Computed values

| Formula | System | Theory | Remark | Largest harmonic vibrational wavenumber with only the defect atoms free to move [cm^-1] | Bader charge q_Bader of that O [e] |
|---|---|---|---|---|---|
| O_i in amorphous InGaZnO4 with a low mass density of 4.75 g/cm³ | charge -2, as an oxide ion, with O bonded to Ga at 1.90 Å, Zn at 1.94 Å, Zn at 2.11 Å | r2SCAN meta-GGA | a learned potential made the glass | 570 | -1.30 |